DFT results

Task: estimate the GGA-PBEsol result for Ag<sub>2</sub>SnSbTe<sub>4</sub> (space group P2/m).
Answer: density of states within about 0.4 eV of the Fermi energy 0.328 states/eV per atom

Q: What does r²SCAN give for H<sub>6</sub>Cu<sub>3</sub>ZnO<sub>6</sub>Cl<sub>2</sub> (space group P-3m1)?
A: The cell parameter a is 6.266 Å and the length of lattice vector c is 5.757 Å.

Task: estimate the mBJ result for a phosphorus atom occupying an oxygen lattice site (3-fold site) in RbH<sub>3</sub>O<sub>2</sub> (space group Cc) (on 1 of 12 sublattice sites).
Answer: computed occupied-unoccupied gap 3.546 eV

Task: estimate the EAM (force field) result for Co<sub>3</sub>Ag (space group Pmmn).
Answer: cell volume per atom 13 Å3/atom

Q: What does r2SCAN-L give for GaInAs<sub>2</sub> (space group Pmc2<sub>1</sub>)?
A: The computed bandgap is 0.2 eV.
As measured, Ga0.5In0.5As (alloy) has a band gap of 0.8 eV (polycrystal, 100 K, direct, n = 5e16 to 2.5e18 cm-3, photoconductivity).

Task: estimate the r²SCAN result for an oxygen atom occupying a nitrogen lattice site (next to 2 Ga and 2 In) in In<sub>3</sub>Ga<sub>2</sub>AlN<sub>6</sub> (space group P2) (on 1 of 12 sublattice sites).
Answer: substitution energy -1.7 eV

Task: estimate the GGA-PBEsol result for In substituting for Ge in TaNb2Ge2 (space group P4/mbm) (1 in 12).
Answer: substitution energy 1.7 eV

Task: estimate the HSE result for a neutral oxygen vacancy (site 2 of 3) in NaSrTa<sub>2</sub>O<sub>6</sub> (space group Cmmm) (30-atom supercell, elemental reference states) (remark: doubtful: it includes the strain energy of another functional's geometry).
Answer: formation energy E<sub>f</sub> 6.7 eV

Q: What does GGA-PBEsol give for a nickel atom occupying a cobalt lattice site (4-fold site) in FeCo<sub>6</sub>P<sub>4</sub> (space group P-6m2) (on 1 of 18 sublattice sites) (remark: not the ground state)?
A: The density of states within about 0.4 eV of the Fermi energy is 0.801 states/eV per atom, the spin polarization ratio near the Fermi energy is -36.20 %, the total spin moment per cell is 6.263 μ_B and the largest local magnetic moment (spin contribution) is 2.602 μ_B.

Task: estimate the HSEsol result for a (100) film of BaPt<sub>2</sub>Zn<sub>4</sub> (thickness ≈ 8 Å, indices referred to the ordered cell).
Answer: vacuum work function 3.9 eV

Q: What does r²SCAN give for a neutral zirconium-on-titanium antisite defect (site 1 of 3) in Zr<sub>2</sub>Ti<sub>3</sub>NbN<sub>6</sub> (space group Pm) (supercell of 24 atoms)?
A: The density of states within about 0.4 eV of the Fermi energy is 0.361 states/eV per atom.

Task: estimate the r²SCAN result for CaAu<sub>2</sub>GaGe (100) (space group P4/nmm) (4.3-Å-thick slab).
Answer: vacuum work function 3.8 eV

Task: estimate the r2SCAN+D3(BJ) result for a neutral gallium vacancy (next to 2 As and 2 P) in Ga<sub>4</sub>P<sub>3</sub>As (space group P222<sub>1</sub>) (32-atom supercell, elemental reference states).
Answer: formation energy E<sub>f</sub> 4.2 eV

Task: estimate the GGA-PBEsol result for double perovskite MgLa<sub>2</sub>ZrO<sub>6</sub> (remark: doubtful).
Answer: directionally averaged hole effective mass (harmonic mean) 1.762 m0

Task: estimate the HSE result for the (110) surface of Fe3Al2B2 (space group Cmmm) (11.4 Å film).
Answer: density of states within about 0.2 eV of the Fermi energy 0.195 states/eV per atom, spin polarization ratio near the Fermi energy -2.51 % and largest local magnetic moment (spin contribution) 2.759 μ_B

Q: What does HSE give for CsNaTe (100) (space group P4/nmm) (13.1-Å-thick slab)?
A: The VBM depth below vacuum is 4.2 eV.